Simulation summary

crystal & space group & method & E$_{form}$ [eV per atom] \\
\hline
W$_{3}$Mo$_{6}$Mn$_{2}$Cr & Imm2, #44 & MACE-MPA-0 (machine-learned potential) & 0.07 \\